According to r²SCAN+rVV10, against HSE06's band edges, interstitial Cd in AgCd2AlTe4 [I-42m] has a donor CTL below the CB minimum of 0.54 eV and a depth of the defect's deepest level from the nearer band edge of 0.81 eV. According to RPA on RPBE's orbitals, for r²SCAN's lowest face, Zr2GaSi [Amm2, no. 38] has a surface energy γ (RPA) of 1.95 J/m².